First-principles data

Fe2CoPt (Pmm2), point defect Ag(Pt) (next to 3 Co, 8 Fe and 3 Pt), 1 in 6 | GGA-PBE | density of states within about 0.4 eV of the Fermi energy: 0.726 states/eV per atom | spin polarization P close to the Fermi level: -51.43 % | total magnetization of the cell: 45.87 μB | highest spin magnetic moment among all atomic sites: 2.841 μB
PtNiGeSi (Pmn21), (100) surface, 5.2 Å film | RPBE | density of states within about 0.2 eV of the Fermi energy: 0.457 states/eV per atom
InSb (Imm2), (100) surface, 8.4 Å film | GGA-PBE (remark: doubtful: it includes the strain energy of another functional's geometry) | surface energy γ: 0.29 J m-2
TiO2-II (Pbcn), neutral O vacancy, 24-atom cell, O-rich | GGA-PBEsol | formation energy E_f: 5.50 eV
Ag6InSn (P4/mmm), point defect As(Sn), under +3% of biaxial strain in the (001) plane, 1 in 4 | GGA-PBEsol (remark: doubtful: it includes the strain energy of another functional's geometry) | ΔE_sub: 0.34 eV
cristobalite-type BAsO4(100), 6.9 Å film | PBE+D3(BJ) | calculated direct band gap: 3.340 eV
Si2CN4(100) (Aea2), 5.5 Å film | PBE0@PBE | calculated direct band gap: 5.798 eV
ordered W0.6Mo0.4(001) (C2/m), 5.0 Å film | r²SCAN | average nearest-neighbor distance: 2.596 Å | separation of the film's two opposite outermost atomic planes: 3.671 Å | closest atom–atom distance: 2.583 Å
ordered CdSe0.625Te0.375 (Cm), neutral point defect V(Cd) (site 7 of 8), 32-atom cell, from the pure elements | GGA-PBE (remark: doubtful: it includes the strain energy of another functional's geometry) | formation energy E_f: 2.47 eV
MgLa2O4 (I4/mmm) | PBE+D3+U | CBM effective mass: 0.57 m₀
CdZn2Te3 (P3m1), Cu substituting for Zn (site 1 of 2), 1 in 8 | r²SCAN | ΔE_sub: 1.30 eV
W3Mo (P2/m), neutral W vacancy (site 2 of 2), 32-atom cell, Mo-rich | PET-OMat-S (machine-learned potential) | formation energy E_f: 3.23 eV
rutile MnF2 (P42/mnm) | WC (remark: not the ground state) | highest spin magnetic moment among all atomic sites: 4.479 μB [experiment: ordered moment = 5 μB (rutile, for Mn)]
ordered Ba3Sn0.5Si0.5O5 (I-42m) | GGA-PBEsol | CBM effective mass: 0.57 m₀
ordered Hg0.25Zn0.75S0.75Se0.25 (P3m1), neutral point defect S(Se), 32-atom cell, from the pure elements | GGA-PBEsol | formation energy E_f: -0.29 eV
Li2CaSiO4(100) (I-42m), 12.6 Å film | r²SCAN | surface energy γ: 1.18 J m-2
ordered InTe0.5Se0.5 (P4/mmm), neutral point defect V(Te), 32-atom cell | r²SCAN | density of states within about 0.4 eV of the Fermi energy: 0.329 states/eV per atom
GdPt3(111) (Pm-3m), 4.7 Å film | MACE-MPA-0 (machine-learned potential) | surface energy γ: 1.36 J m-2
CuAgBr2 (P-4m2) | PBE0 | calculated widest band gap in the vicinity of the Fermi level: 2.685 eV | calculated occupied-unoccupied gap: 2.685 eV
ordered Ta0.25Nb0.75As0.25P0.75 (Cm), neutral point defect P(Nb) (site 1 of 3), 24-atom cell | r²SCAN | mean radial shift ⟨Δr⟩ of the defect's first neighbours (negative if inward): 0.006 Å | maximum host-atom displacement: 0.113 Å
InGa3AlBP6 (P1) | GGA-PBEsol | volume: 19.2 Å³ per atom
ordered BaHf0.5Zr0.5O3 (P4/mmm), vanadium atom occupying a Hf lattice site, 1 in 4 | GGA-PBEsol | total magnetization of the cell: 1 μB | highest spin magnetic moment among all atomic sites: 0.917 μB
Zr2Ti2NbN5(100) (C2/m), 18.2 Å film | PW91 | calculated bandgap energy: 0.00 eV
Ba2CuO2Te (P4/mmm), neutral point defect V(Ba), 24-atom cell, from the pure elements | GGA-PBE | formation energy E_f: 5.38 eV